Simulation summary

| compound | space group | functional | formation energy from the elements [eV atom⁻¹] |
|---|---|---|---|
| Ti2MoPb | P4/mmm | DFT-r2SCAN | -0.15 |
| Fe₇Ni₅ | P4/mmm, #123 | DFT-r2SCAN | -0.08 |